Calculated properties

| Crystal | Functional | Result |
|---|---|---|
| Se_Si defect with 1 Ge and 3 Si in its coordination shell at site 1 in plane 1 of the Si0.5Ge0.5/a-Ti0.50(Si,Ge)0.50 junction (wide sample 6) | r2SCAN meta-GGA | added volume ΔV from the dopant 5.44 Å^3; energy change remaining after removal of the dopant 0.00085 eV; magnitude of the residual volume change after removing the dopant 0.0096 Å^3 |
| Si hopping along Si⁰-Si²⁺-O at a Si(110)/SiO2 interface, model H (entry 9: Si-Si 2.36 Å, Si-O-Si 122°) | r²SCAN (VASP, relaxed, arrangements: 3) | E_f (relative to the atom in c-Si) 2.81 eV |